Simulation summary

r²SCAN+rVV10 run on a free-standing (110) film of 4 cation layers cut from tetragonal (P42/nmc) Hf0.5Zr0.5O2, indexed on a 3.6 × 3.6 × 5.2 Å cell, Hf and Zr in alternate planes, with 2 × (O replaced by 2 F) on each face per 26 Å² cell (remark: not checked against measurements; the film left that phase as it relaxed, and what it became depends on the search) finished: effective coordination number in cation layer 1 (counted from the surface, mean of both faces) = 6.9, effective coordination number in cation layer 2 (counted from the surface, mean of both faces) = 6.8
r²SCAN+rVV10 run on a free-standing (100) film of 2 cation layers cut from polar orthorhombic (Pca21) ZrO2, polar axis c, bare (remark: not checked against measurements; the film left that phase as it relaxed, and what it became depends on the search) finished: effective coordination number in cation layer 1 (counted from the surface, mean of both faces) = 4.3